Simulation summary

Mobile holes (h⁺) in P3Sn [R-3m] was studied in HSE06+SOC, where its highest power factor normalised by the relaxation time at 300 K equals 0.18 ×10¹⁰ W/(m K² s), its highest power factor normalised by the relaxation time at 600 K equals 0.76 ×10¹⁰ W/(m K² s) and its highest power factor normalised by the relaxation time at 900 K equals 1.6 ×10¹⁰ W/(m K² s).
Holes in half-Heusler LuNiSb [F-43m] was studied in HSE06+SOC, where its maximum power factor per unit relaxation time (PF/τ) for Seebeck magnitudes ≥ 100 μV/K at 300 K equals 5.9 ×10¹⁰ W/(m K² s).
Negative charge carriers (e⁻) in BiO6Y3 [Cmc2_1] was studied in HSE06+SOC, where its highest power factor normalised by the relaxation time at 300 K equals 4.1 ×10¹⁰ W/(m K² s), its highest power factor normalised by the relaxation time at 600 K equals 11 ×10¹⁰ W/(m K² s) and its highest power factor normalised by the relaxation time at 900 K equals 17 ×10¹⁰ W/(m K² s).
Negative charge carriers (e⁻) in GeO6Pt2 [C2/m] was studied in r²SCAN+SOC, where its maximum power factor per unit relaxation time (PF/τ) for Seebeck magnitudes ≥ 100 μV/K at 300 K equals 4.7 ×10¹⁰ W/(m K² s).
Negative charge carriers (e⁻) in BiSe2 [C2/m] was studied in r²SCAN+SOC (remark: The undoped crystal's own electrons and holes change the coefficient by 10 μV/K or more up to 10¹⁹ per cm³ at 900 K, and the second set's often at heavier doping and lower temperature too. Those values hang on the gap, and on giving electrons and holes the same relaxation time. r2SCAN usually makes a gap too narrow. HSE06 gives these bands a gap of 0.99 eV), where its maximum power factor per unit relaxation time (PF/τ) for Seebeck magnitudes ≥ 100 μV/K at 300 K equals 7.6 ×10¹⁰ W/(m K² s).
Within HSE06+SOC, mobile holes (h⁺) in CrK3MnO8 [R3m] is found to have a highest power factor normalised by the relaxation time at 300 K of 6.7 ×10¹⁰ W/(m K² s), a highest power factor normalised by the relaxation time at 600 K of 13 ×10¹⁰ W/(m K² s) and a highest power factor normalised by the relaxation time at 900 K of 14 ×10¹⁰ W/(m K² s).
Within HSE06+SOC, mobile holes (h⁺) in BaGeMg [P4/nmm] is found to have a highest power factor normalised by the relaxation time at 300 K of 3.2 ×10¹⁰ W/(m K² s), a highest power factor normalised by the relaxation time at 600 K of 9.1 ×10¹⁰ W/(m K² s) and a highest power factor normalised by the relaxation time at 900 K of 15 ×10¹⁰ W/(m K² s).
Electrons in Li6Nb2O7 [P-1] was studied in r²SCAN+SOC (remark: The undoped crystal's own electrons and holes change the coefficient by 10 μV/K or more up to 10¹⁹ per cm³ at 600 K and up to 10²⁰ at 900 K, and the second set's often at heavier doping and lower temperature too. Those values, of which some even have their sign reversed, hang on the gap, and on giving electrons and holes the same relaxation time. r2SCAN usually makes a gap too narrow. HSE06 gives these bands a gap of 1.28 eV), where its highest power factor normalised by the relaxation time at 300 K equals 4.2 ×10¹⁰ W/(m K² s), its highest power factor normalised by the relaxation time at 600 K equals 12 ×10¹⁰ W/(m K² s) and its highest power factor normalised by the relaxation time at 900 K equals 20 ×10¹⁰ W/(m K² s).
Within HSE06+SOC, mobile holes (h⁺) in HfS2 [P2_1/m] is found to have a highest power factor normalised by the relaxation time at 300 K of 13 ×10¹⁰ W/(m K² s), a highest power factor normalised by the relaxation time at 600 K of 40 ×10¹⁰ W/(m K² s) and a highest power factor normalised by the relaxation time at 900 K of 65 ×10¹⁰ W/(m K² s).
Within HSE06+SOC, mobile holes (h⁺) in F6SnTl2 [P-3m1] is found to have a highest power factor normalised by the relaxation time at 300 K of 46 ×10¹⁰ W/(m K² s), a highest power factor normalised by the relaxation time at 600 K of 58 ×10¹⁰ W/(m K² s) and a highest power factor normalised by the relaxation time at 900 K of 63 ×10¹⁰ W/(m K² s).
Electrons in La2Ti2O7 [P21] was studied in r²SCAN+SOC, where its highest power factor normalised by the relaxation time at 300 K equals 5.1 ×10¹⁰ W/(m K² s), its highest power factor normalised by the relaxation time at 600 K equals 13 ×10¹⁰ W/(m K² s) and its highest power factor normalised by the relaxation time at 900 K equals 15 ×10¹⁰ W/(m K² s).
Within r²SCAN+SOC, negative charge carriers (e⁻) in F5K2PdRb [P4/mbm] (remark: The electrons are so heavy that they may hop rather than move in bands, which the calculation assumes) is found to have a highest power factor normalised by the relaxation time at 300 K of 3.3 ×10¹⁰ W/(m K² s), a highest power factor normalised by the relaxation time at 600 K of 1.9 ×10¹⁰ W/(m K² s) and a highest power factor normalised by the relaxation time at 900 K of 1.3 ×10¹⁰ W/(m K² s).